First-principles data

According to DFT (PBEsol), a neutral Ag-on-Rh antisite defect in YRhAuAg (Pmmm, No. 47) (32-atom simulation cell, with respect to the elemental phases) has an E_f of 1.60 eV.
At the DFT (PBEsol) level, a neutral Ga-on-Pt antisite defect in Mg₂PtGaO₆ (R3, No. 146) (40-atom simulation cell, with respect to the elemental phases) shows an E_f of -1.79 eV.
According to r2SCAN meta-GGA, a neutral Sb-on-Ge antisite defect (site 1 of 2) in Ge₂Sb₄SeTe₇ (Pm, No. 6) (28-atom simulation cell, with respect to the elemental phases) (remark: doubtful: it includes the strain energy of another functional's geometry) has an E_f of 0.38 eV.
At the HSE06 hybrid DFT level, a neutral In vacancy defect (site 3 of 3) in ordered In₀.₆Ga₀.₄N (Cm, No. 8) (30-atom simulation cell, with respect to the elemental phases) (remark: doubtful: it includes the strain energy of another functional's geometry) shows an E_f of 6.32 eV.
According to mBEEF, a neutral S vacancy defect (site 5 of 5) in Hf₃ZrS₅Se₃ (P3m1, No. 156) (36-atom simulation cell, with respect to the elemental phases) (remark: doubtful: it includes the strain energy of another functional's geometry) has an E_f of 3.66 eV.
According to mBEEF, a neutral Al vacancy (site 7 of 7) in InAl7P2As6 (R3m) (48-atom cell, from the pure elements) (remark: doubtful: it includes the strain energy of another functional's geometry) has an E_f of 4.96 eV.
At the PET-MAD-S 1.6 (machine-learned potential) level, a neutral Ta vacancy (site 3 of 4) in TiTa4NbC6 (P3m1) (48-atom cell, from the pure elements) shows an E_f of 3.99 eV.
At the rVV10 level, a neutral S vacancy defect (site 3 of 7) in ordered MoS₁.₇₅Te₀.₂₅ (P3m1, No. 156) (36-atom simulation cell, with respect to the elemental phases) shows an E_f of 3.15 eV.